Simulation summary

GW (G0W0@PBE) gives Cd2SSe (P-4m2) a computed smallest direct gap of 1.565 eV.
MACE-MPA-0 (machine-learned potential) predicts that CdInAlO4 (R3m) has a volume of 12.7 Å³ per atom.
DFT (LDA) predicts that Mo2SSe2Te (P3m1) (+6.75% shear strain between [11-20] and [0001]) has a computed band gap of 0.40 eV.
DFT-PBEsol predicts that Ta$_{3}$VO$_{10}$ (Amm2, No. 38) (strained +3% in shear between [001] and [100]) (remark: doubtful) has a shortest distance from O to its first shell of neighbours of 1.679 Å.